First-principles data

[optB88-vdW//r2SCAN+rVV10] methylated amorphous SiO2 (a model of SiOCH), with 2.8 Si-CH3 and 1.4 OH per nm², carrying the product of O-H* + Ru(C6H6)(chd) → O-Ru(C6H6)(chd·H)*, reaction Ru(C6H6)(chd·H)* + H2 → RuH(C6H6)(chd·H)* + H* (with that H on an atom that held the fragment), cell footprint 1.45 nm² (remark: not checked against measurements; a lower path may exist; one patch of a glass that a learned potential made; the slab may have a lower form): ETS − EIS, with the adsorbed state as initial state (IS) = 1.26 eV, ETS relative to the separated reactants = 1.16 eV
[RPBE//r2SCAN+rVV10] Si(110) surface with its remaining dangling bonds terminated by H, reaction PH2C(CH3)3(g) → PHC(CH3)3* + H* (dissociative adsorption) at two bonded surface atoms (bare Si and bare Si), cell cross-section 1.25 nm² parallel to the surface (remark: r2SCAN+rVV10 missed its lab check on barriers): surface reaction barrier from the adsorbed reactant, E_act = 0.61 eV, ETS relative to separated reactants = 0.09 eV, activation energy for the back reaction = 1.25 eV
[r2SCAN+rVV10] bare rutile SnO2(110), reaction SiMe3(NMe2) → SiMe3* + NMe2* (dissociative adsorption), cell cross-section 1.29 nm² parallel to the surface (remark: this method missed its lab check on barriers; a spin crossing wasn't calculated; sensitive to the slab's thickness; the path was followed in a higher electronic state): surface reaction barrier from the adsorbed reactant, E_act = 0.84 eV, ETS relative to separated reactants = -0.98 eV, overall energy barrier (largest rise from any state to a later one) = 0.84 eV
[optB88-vdW//r2SCAN+rVV10] clean NiSi(010) facet (space group No. 62 in the Pnma setting, shortest lattice vector b), reaction SiMe3(NMe2) → SiMe3* + NMe2* (SiMe3(NMe2) = (dimethylamino)trimethylsilane), cell footprint 1.13 nm² (remark: r2SCAN+rVV10 missed its lab check on barriers; the slab has a lower form): ETS − EIS, with the adsorbed state as initial state (IS) = 1.03 eV, ETS relative to the separated reactants = -0.31 eV
[r2SCAN+rVV10] H-terminated Si(001)-(2×1) except at the reaction site, reaction Ga(CH3)3(g) → Ga(CH3)2* + CH3* (dissociative adsorption; Ga(CH3)2 goes to the Ge atom and CH3 to the Si atom) at the two atoms of one dimer (bare Si and bare Ge), cell cross-section 2.36 nm² parallel to the surface (remark: this method missed its lab check on barriers; no saddle was found; the barrier from the intact adsorbed state is unknown): E_act, measured from the start of the reaction coordinate = 0.00 eV
[HSE06-D3(BJ)//r2SCAN+rVV10] AlN(0001) with 0.75 ML NH2 + 0.25 ML NH3 on the surface Al atoms, reaction Ru(C6H6)(chd) → Ru(C6H6)* + chd (Ru(C6H6)(chd) = (benzene)(1,3-cyclohexadiene)ruthenium), cell footprint 1.00 nm² (remark: r2SCAN+rVV10 missed its lab check on barriers; a lower path may exist; a spin crossing wasn't calculated; the path was followed in a higher electronic state; the polar slab has an unscreened field): ETS − EIS, with the adsorbed state as initial state (IS) = 2.61 eV, ETS relative to the separated reactants = 1.94 eV
[ωB97M-V//r2SCAN+rVV10 with a CCSD(T) cluster correction] β-Si3N4(0001) with mixed NH2 (6.0 per nm²) and NH (6.0 per nm²) termination, reaction N-H* + N-SiH3* → (N)2SiH2* + H2 (later ligand exchange; following N-H* + SiH3(NiPr2) → N-SiH3* + HNiPr2; the grafted Si is bonded to one NH of the surface), cell cross-section 1.50 nm² parallel to the surface (remark: r2SCAN+rVV10 missed its lab check on barriers): energy barrier = 2.33 eV, activation energy of the reverse reaction starting from the adsorbed products = 2.41 eV
[r2SCAN+rVV10] hydroxylated monoclinic ZrO2(-111) surface with a bridging OH density of 4.5 nm⁻², reaction O-H* + BCl3 → O-BCl2* + HCl (first ligand exchange), cell cross-section 1.33 nm² parallel to the surface (remark: this method missed its lab check on barriers): surface reaction barrier from the adsorbed reactant, E_act = 1.15 eV, ETS relative to separated reactants = -1.17 eV, Eb,rev from an intermediate state = 1.82 eV